Computed values

P1 Ti3 in P42/n, no. 86, (100)-oriented surface, top layer Ti, then P and Ti
functional: r2SCAN
magnetization integrated within the sphere around each topmost Ti atom: 0.95 μ_B

Ba3ZnRu2O9 in P63/mmc, (10-10) surface, ending in half a plane of Ba2Zn2 over O
functional: r2SCAN
magnetization integrated within the sphere around each topmost Ru atom: 1.39 μ_B

O6 Sb1 Sn1 V1 in P42nm, no. 102, (110)-oriented surface, top layer 3 O, then Sn2V2Sb2O6
functional: r²SCAN+U
magnetization integrated within the sphere around each topmost V atom: 0.80 μ_B

perovskite gadolinium scandium oxide, (121)-oriented surface, top layer O, then 2 O, O and O
functional: r2SCAN
magnetization integrated within the sphere around each topmost Gd atom: 6.84 μ_B

Co2NbGa in Fm-3m, (111) surface, ending in half a plane of Ga over Co
functional: r2SCAN
magnetization integrated within the sphere around each topmost Co atom: 1.30 μ_B

Co1 In2 Sc3 in P4/mmm, no. 123, (101)-oriented surface, top layer Sc, then In
functional: r2SCAN
magnetization integrated within the sphere around each topmost Sc atom: 0.23 μ_B
magnetization integrated within the sphere around each topmost Co atom: 1.09 μ_B

Ba4 In1 Ir1 O8 in Cmmm, no. 65, (111)-oriented surface, top layer O, then 2 Ba
functional: r2SCAN
magnetization integrated within the sphere around each topmost Ir atom: 0.74 μ_B

Ag2 Cr1 O6 P1 in C2/m, no. 12, (201)-oriented surface, top layer Ag2O, then 3 O
functional: r2SCAN
magnetization integrated within the sphere around each topmost Cr atom: 0.81 μ_B